DFT results

With r2SCAN+rVV10, we obtain for C26H18N8O6 (space group P-1) a N 2p orbital occupancy per atom of 3.6 and a barycentre of the filled part of the N 2p band referenced to the valence band edge E<sub>v</sub> of -4.57 eV.
With r2SCAN with spin–orbit coupling, we obtain for BaPa2S6 (space group P-31m) a valence-band spin splitting Δ<sub>v</sub> of 0.00 meV, a valence-band linear Rashba/Dresselhaus spin-splitting coefficient of 0.00 eV Å, a conduction band spin-splitting energy of 0.00 meV and a spin-splitting parameter α of the conduction band of 0.00 eV Å.
With r2SCAN+rVV10, we obtain for CeSe2I2 (space group #12) a Se–Se nearest-neighbor distance of 2.32 angstrom, a closest Ce–Se contact distance of 2.93 angstrom and a closest Ce–I contact distance of 3.11 angstrom.
With r2SCAN, we obtain for monoclinic Cu<sub>10</sub>BaP<sub>4</sub> (space group C2/m, no. 12) a second-order elastic constant C<sub>46</sub> of -5.7 GPa.